First-principles data

1. Au<sub>5</sub>Ag<sub>3</sub>Ca<sub>2</sub>P<sub>4</sub> (space group Pm): PET-MAD-S 1.6 (machine-learned potential) formation energy from the elements -0.37 eV atom⁻¹
2. ZnKSb (11-20) (space group P-6m2), 6.7-Å-thick slab: HSE06 calculated minimum vertical band gap 1.284 eV
3. Al<sub>2</sub>Mo<sub>3</sub>CrV<sub>6</sub> (space group I4mm): SevenNet-l3i5 (machine-learned potential) bulk modulus 190 GPa
4. NbBa<sub>2</sub>Li<sub>3</sub>N<sub>4</sub> (001) (space group C2/c), 19.1-Å-thick slab: r2SCAN conduction band minimum below the vacuum level 1.06 eV
5. Fe<sub>2</sub>NaK<sub>3</sub>O<sub>8</sub> (space group P-3m1), manganese on the iron site, 1 out of 4: HSE06 calculated HOMO-LUMO gap 2.204 eV, total spin moment per cell 7 μ_B, max. atomic spin moment m<sub>s</sub> 1.476 μ_B
6. Zr<sub>5</sub>Ge<sub>3</sub> (space group P6<sub>3</sub>/mcm), strontium on the zirconium site (8-fold site), 1 out of 20: PBEsol substitution energy E<sub>sub</sub> 2.90 eV
7. NiAu7 (space group Fm-3m): r2SCAN unit-cell parameter a 8.117 angstrom
8. Al<sub>2</sub>InP<sub>2</sub>Sb (11-20) (space group P3m1), 8.1-Å-thick slab: PBEsol conduction band minimum below the vacuum level 4.22 eV